ordered Hf$_{0.5}$Zr$_{0.5}$O$_2$ (Pc, monoclinic), Mg-W pair (MgHf–WHf), polar orthorhombic phase, Hf and Zr in alternate (001) planes, charge -2, spin 1, about C1 symmetry, nucleus: W with 7 O at 2.02 to 2.29 Å, part of the defect and with the most spin by r²SCAN on HSE06 geometries (remark: transition-metal guests' couplings missed their lab check; the orbital term is left out, and may be large; the isotropic part lacks core polarization; in a test radical the isotropic part was over 25% off the all-electron value) -> anisotropic ¹⁸³W hyperfine coupling constant b (A∥ = a + 2b) 8.33 MHz